First-principles data

compound; space group; method; result
monoclinic NpRb₂Cs₃S₆; C2/m, No. 12; r2SCAN+rVV10 shifted to the HSE06 gap; "refractive index at 589 nm (along b) 2.53; refractive index at 589 nm (at 15° from a) 2.55; refractive index at 589 nm (at 34° from c) 2.67"
monoclinic AuPd₃B; C2/m, No. 12; DFT (r2SCAN); resistivity times mean free path along worst axis 13.6 ×10⁻¹⁶ Ω m²